monocation [Cr(CH3N5)2(OH)2(H2O)2]⁺ in water solution, octahedral, quartet, ligand bound by 2 ring N, protonated at ring N ×2; ligand, in any protonation state: 5-aminotetrazolate by ωB97M-V/SMD//B3LYP-D4 with no outer waters -> lowest Wiberg bond order from Cr to the ligand's ring N 0.30, highest Wiberg bond order from Cr to the ligand's ring N 0.39, smallest Cr–O(hydroxide) Wiberg bond index (WBI) 0.57, WBI_max(Cr–OH) 0.61, lowest Wiberg index between chromium and an aqua ligand 0.25, highest WBI among the Cr–H2O bonds 0.26